Calculated properties

Formula	Space group	Case	Functional	Remark	Result
MgCdZn2S4	I-42m	-	WC	doubtful: it includes the strain energy of another functional's geometry	formation enthalpy -0.91 eV atom⁻¹
Sc2Pt3Zn	P-3m1	-	DFT (PBEsol)	-	Drude ħω_p (rms average over x, y and z) 6.069 eV; intraband plasma frequency ωp (E ∥ ab) 6.143 eV; free-carrier plasma energy in the c direction 5.918 eV; direction-averaged ρλ 9.553 10⁻¹⁶ Ω m²; ab-plane ρ × λ 9.289 10⁻¹⁶ Ω m²; ρλ along the c-axis 10.13 10⁻¹⁶ Ω m²
InAl4Sb5	Cm	-	HSE06 hybrid DFT	-	calculated VBM–CBM gap 1.66 eV
MgSbSe2Br	C2/m	-	PET-OMat-S (machine-learned potential)	-	volume 27.4 A^3/atom
ordered GeSe0.5Te0.5	R3m	-	rVV10	-	lowest Γ-point phonon frequency excluding acoustic modes (imaginary reported as negative) 44.50 cm-1
KNa2CdH5	Immm	-	DFT (PBEsol)	without LO-TO splitting	highest optical phonon frequency at Γ 1393 cm-1
strontium aluminum niobate	P4/mmm	-	MACE-MPA-0 (machine-learned potential)	-	volume 12.5 A^3/atom
RbCl2F	P4/mmm	uniaxially strained by -0.5% along [100]	DFT-LDA	-	energy relative to the unstrained structure 0.099 meV/atom; longitudinal stress in uniaxial tension (+) or compression (−) -0.133 GPa
NaAu2Cl3	I4/mmm	cell parameters taken from NaAg2Cl3	DFT-LDA	-	calculated VBM–CBM gap 0.00 eV
A15 V3Sn	-	uniaxially strained by -0.5% along [110]	PBEsol+SOC	-	density of electronic states g(E) within roughly 0.2 eV on either side of the Fermi level 1.636 states/eV per atom
ordered CuBr1.5Cl0.5	Pm	cell parameters taken from Ag2Br3Cl	rVV10	-	net spin moment 0.17 μB/atom
ordered Hf0.5Zr0.5S2	P-3m1	under biaxial strain of +2.25% in the (0001) plane, other dimensions fixed	rev-vdW-DF2	-	calculated VBM–CBM gap 0.96 eV
BeCd2Zn2Te5	R3m	cell parameters taken from BeHg2Zn2Te5	r2SCAN meta-GGA	-	mean nearest-neighbour distance 2.644 Å; mean bond length between the Cd site and its 4 nearest neighbours 2.789 Å
HfZrTiTe6	P3m1	-	BEEF-vdW	-	formation enthalpy -0.77 eV atom⁻¹
MnNi2O6	P-31m	-	B3LYP	-	maximum site-projected spin moment 2.692 μB
MgHgZn3S5	R3m	-	optB88-vdW	-	calculated VBM–CBM gap 0.82 eV
LiLu2O3H	Immm	cell parameters taken from LiLa2O3H	r2SCAN meta-GGA	-	lowest Γ-point phonon frequency excluding acoustic modes (imaginary reported as negative) -299.1 cm-1
LiNbO3-type zinc metatitanate	-	-	rigid-ion Morse (force field)	-	volume 10.1 A^3/atom
tin tetrabromide	I-42m	-	GLLB-SC	-	calculated smallest direct gap 5.030 eV
rock-salt tin antimonide	Fm-3m	-	optB86b-vdW	-	density of electronic states g(E) within roughly 0.2 eV on either side of the Fermi level 0.462 states/eV per atom; Fermi-surface average of vF 13.24 10⁵ m/s
Al3BAs3Sb	P3m1	cell parameters taken from Al3BP3Sb	DFT (PBEsol)	-	lowest Γ-point phonon frequency excluding acoustic modes (imaginary reported as negative) 19.25 cm-1
MnAl4	Im-3m	cell parameters taken from MnGa4	r2SCAN meta-GGA	-	density of electronic states g(E) within roughly 0.4 eV on either side of the Fermi level 0.308 states/eV per atom; highest zone-center phonon frequency of the computed cell 447.4 cm-1; maximum site-projected spin moment 1.771 μB
ZrAgIn	F-43m	-	r2SCAN meta-GGA	-	volume 22.6 A^3/atom
BaIr2BAs	I4mm	-	optB86b-vdW	-	calculated VBM–CBM gap 0.00 eV
Cd4MgS4Te	I-4m2	-	DFT (PBEsol)	doubtful	mh* (harmonic average over directions) 0.553 m_e
Mo4PdSi5	P4/mmm	-	vdW-DF-C09	-	density of electronic states g(E) within roughly 0.2 eV on either side of the Fermi level 0.785 states/eV per atom
AgAlSTe	I212121	-	evGW@r2SCAN	-	calculated smallest direct gap 2.453 eV
Li2Be2PSb	P4mm	-	r2SCAN meta-GGA	-	volume 15.5 A^3/atom
Be2CdHgSe4	I-4	-	DFT (PBEsol)	-	me* 0.14 m_e
PbSnSSe	R3m	+0.8% biaxial strain in the (0001) plane	PBE0-1/3	-	calculated smallest direct gap 1.030 eV; energy relative to the unstrained structure 0.241 meV/atom; mean in-plane stress (negative in compression) 0.365 GPa
CdMn2TiO6	R3	-	DFT (PBEsol)	-	mh* (harmonic average over directions) 0.609 m_e; modulus of rigidity (Hill average) 59.90 GPa; Young's modulus E in the Hill approximation 161.4 GPa; second-order elastic constant C11 307.5 GPa; second-order elastic constant C12 163.8 GPa; second-order elastic constant C13 119.6 GPa
SrMoF6	P312	+1.6% (11-20) biaxial strain	PET-OMat-S (machine-learned potential)	without LO-TO splitting	highest optical phonon frequency at Γ 575 cm-1